Calculated properties

Calculations on the point defect Cl_P in cubic Al3InP4 (P-43m, no. 215) (ordered alloy) with r²SCAN yield a Bader charge of the Cl atom (defect charge +2) of -0.88 e and a Bader charge of the Cl atom (defect charge 0) of -0.94 e.